First-principles data

Q: What does r2SCAN meta-GGA give for O₆SiW₂ [Cm]?
A: The formation energy per atom is -2.4 eV atom⁻¹.

Task: estimate the r2SCAN meta-GGA result for C₂MoTa₂ [P4/nmm].
Answer: formation energy per atom -0.6 eV atom⁻¹

Q: What does r2SCAN meta-GGA give for Al₂Mn₂Si₂Sn₃ [I4/mmm] (NM calculation)?
A: The formation energy per atom is -0.1 eV atom⁻¹.

When O2W (P21/c) is measured, the formation enthalpy is -589.5 kJ/mol (298.15 K).
Q: What does r2SCAN+U give for O₂W [Pbcn]?
A: The formation energy per atom is -1.9 eV atom⁻¹.

Q: What does r2SCAN+U give for AcO₃Ti [Pnma]?
A: The formation energy per atom is -3.6 eV atom⁻¹.

Q: What does r2SCAN+rVV10 give for O₇RuY₂ [P4/mbm]?
A: The formation energy per atom is -2.1 eV atom⁻¹.

Q: What does r2SCAN meta-GGA give for IrSe₆SiSr₂ [P-1]?
A: The formation energy per atom is -1.2 eV atom⁻¹.

Q: What does r2SCAN meta-GGA give for O1-NiO₂ [P-3m1]?
A: The formation energy per atom is -0.9 eV atom⁻¹.